Calculated properties

WNi3 (space group P63/mmc), (0001) surface, 8.4 Å film
functional: DFT (r2SCAN)
vacuum work function: 5.20 eV

BiY$_{3}$O$_{6}$ (space group R$\bar{3}$), As replacing Bi (As$_{Bi}$) (site 2 of 2), substituted fraction x = 1/4
functional: PBE0-1/3
calculated largest spacing between adjacent energy levels near the Fermi level: 5.369 eV
calculated gap between the highest occupied and lowest unoccupied levels: 5.369 eV

In$_{3}$AuMg$_{12}$ (space group P4/mmm), Pb replacing In (Pb$_{In}$) (site 1 of 2), substituted fraction x = 1/6
functional: r2SCAN+SOC
DOS within ~0.4 eV of E$_{F}$: 0.390 states/eV per atom

WPO$_{4}$F (space group C2/c)
functional: DFT (r2SCAN)
DOS within ~0.4 eV of E$_{F}$: 0.655 states/eV per atom

ZnBa$_{2}$Si$_{3}$ (space group Fmmm), neutral Ba vacancy (V$_{Ba}$) (next to 8 Si and 4 Zn), 24-atom host supercell
functional: HISS
DOS within ~0.4 eV of E$_{F}$: 0.242 states/eV per atom

InPt$_{2}$Ca (space group P6$_{3}$/mmc), Cd replacing Ca (Cd$_{Ca}$), substituted fraction x = 1/8
functional: optB88-vdW
DOS within ~0.4 eV of E$_{F}$: 0.402 states/eV per atom

SnPd$_{5}$ (space group Cmmm), neutral Pd vacancy (V$_{Pd}$) (site 3 of 3), in the palladium-rich limit, using a cell of 36 atoms
functional: MS-PBEl
remark: doubtful: it includes the strain energy of another functional's geometry
energy of formation: 1.26 eV

AlSc$_{2}$YO$_{6}$ (space group R3), In replacing Al (In$_{Al}$), substituted fraction x = 1/4
functional: hybrid DFT (HSE06)
calculated largest spacing between adjacent energy levels near the Fermi level: 6.142 eV
calculated gap between the highest occupied and lowest unoccupied levels: 6.142 eV

VLaOSe$_{2}$ (space group C2/m), Sn replacing vanadium (Sn$_{V}$) (12-fold site), substituted fraction x = 1/6
functional: DFT (PBEsol)
substitution energy: 1.55 eV

In$_{4}$Ba$_{3}$Ge$_{2}$ (space group C2/m)
functional: PET-OMat-S (machine-learned potential)
remark: without LO-TO splitting
highest optical phonon frequency at Γ: 152 cm⁻¹

hexagonal moly disilicide, Cu replacing Mo (Cu$_{Mo}$), substituted fraction x = 1/9
functional: hybrid DFT (HSE06)
calculated gap between the highest occupied and lowest unoccupied levels: 0.000 eV

ordered Sn$_{0.4375}$Ge$_{0.5625}$ (space group P3m1), neutral Sn vacancy (V$_{Sn}$) (site 2 of 7), in the germanium-rich limit, using a cell of 48 atoms
functional: DFT (r2SCAN)
remark: doubtful
energy of formation: 2.70 eV

CuPtNb (space group P$\bar{6}$m2), (11$\bar{2}$0) face, t$_{film}$ = 6.5 Å
functional: hybrid DFT (HSE06)
DOS within ~0.2 eV of E$_{F}$: 0.589 states/eV per atom

Nb$_{5}$Se$_{4}$ (space group I4/m), Ni replacing Nb (Ni$_{Nb}$) (7-fold site), substituted fraction x = 1/15
functional: r2SCAN+rVV10
DOS within ~0.4 eV of E$_{F}$: 0.470 states/eV per atom

Rh3Ga, (111) film, about 13 Å thick
functional: HSE12s
calculated bandgap energy: 0.00 eV

Cr (space group Im-3m), (311) surface, 3.8 Å film
functional: DFT (PBEsol)
remark: doubtful
net spin moment: 0.45 μB/atom

ZnAl2O4 spinel (space group Fd-3m)
functional: DFT (PBEsol)
calculated largest spacing between adjacent energy levels near the Fermi level: 3.981 eV
calculated gap between the highest occupied and lowest unoccupied levels: 3.981 eV

tantalum triselenide (space group P2$_{1}$/m), Mg replacing Ta (Mg$_{Ta}$) (site 2 of 2), substituted fraction x = 1/8
functional: rVV10
substitution energy: 1.39 eV

Zn$_{3}$Hg$_{3}$S$_{4}$Te$_{2}$ (space group Cm)
functional: PET-OMat-S (machine-learned potential)
average volume per atom: 26.5 A^3/atom

CrHfP (space group Pnma)
functional: DFT (r2SCAN)
net spin moment: 0.46 μB/atom

GaInB$_{3}$Sb$_{5}$ (space group Cm)
functional: DFT (r2SCAN)
ρ: 5.993 g/cc
average nearest-neighbor distance: 2.372 Å
lattice parameter a: 21.24 Å
unit cell dimension b: 3.963 Å
cell length c: 5.634 Å
β angle of the conventional unit cell: 105.3 degrees

CrCuCoS$_{4}$ (space group P222)
functional: DFT-LDA
DOS within ~0.4 eV of E$_{F}$: 0.693 states/eV per atom
near-E$_{F}$ spin polarization: -15.05 %
maximum local spin moment: 0.800 μB

Al$_{4}$Ni$_{2}$PtIr (space group I4mm), (100) face, t$_{film}$ = 4.1 Å
functional: DFT (r2SCAN)
surface energy σ: 1.87 J/m^2

Zn$_{5}$MgS$_{5}$Se (space group Pm), neutral S vacancy (V$_{S}$) (site 2 of 5), 24-atom host supercell, chemical potentials taken from the elemental phases
functional: hybrid DFT (HSE06)
energy of formation: 4.06 eV

Cu$_{2}$PdPt$_{8}$ (space group C2/m)
functional: DFT (r2SCAN)
DOS within ~0.4 eV of E$_{F}$: 1.103 states/eV per atom

InGa3Al2As6 (space group P1), Hg substituting for In, 1 in 4
functional: r2SCAN+D3(BJ)
remark: doubtful
substitution energy: 1.54 eV

In$_{3}$N$_{2}$P (space group P3m1), Cd replacing In (Cd$_{In}$) (site 3 of 6), substituted fraction x = 1/18
functional: DFT (r2SCAN)
DOS within ~0.4 eV of E$_{F}$: 0.094 states/eV per atom

Ga$_{2}$Cu$_{4}$Au$_{5}$ (space group C2/m)
functional: DFT (r2SCAN)
lattice parameter a: 8.788 Å
unit cell dimension b: 3.867 Å
cell length c: 9.964 Å
ρ: 13.86 g/cc
average nearest-neighbor distance: 2.647 Å
β angle of the conventional unit cell: 102.7 degrees

Rb$_{3}$FrSe$_{2}$ (space group P$\bar{4}$m2), neutral Rb vacancy (V$_{Rb}$) (site 1 of 3), 24-atom host supercell
functional: DFT (r2SCAN)
average outward breathing displacement of the defect's nearest neighbours: 0.170 Å
maximum displacement of a host atom from its unrelaxed position: 0.224 Å

platinum monoboride (space group R$\bar{3}$m), Cl replacing B (Cl$_{B}$), substituted fraction x = 1/14
functional: DFT (r2SCAN)
DOS within ~0.4 eV of E$_{F}$: 0.248 states/eV per atom

alpha-bismuth iron oxide, Pt replacing Fe (Pt$_{Fe}$), substituted fraction x = 1/8
functional: DFT-LDA
remark: doubtful: it includes the strain energy of another functional's geometry
substitution energy: 2.43 eV

GaCo$_{2}$Ir (space group F$\bar{4}$3m), (110) face, t$_{film}$ = 4.1 Å
functional: DFT (r2SCAN)
average nearest-neighbor distance: 2.469 Å
film thickness t from the outermost nuclear positions: 2.610 Å
shortest nearest-neighbor distance: 2.428 Å